Computed values

WC run on Ca4GeP [P4/mmm, tetragonal] finished: density of electronic states g(E) within roughly 0.4 eV on either side of the Fermi level = 0.401 states/eV per atom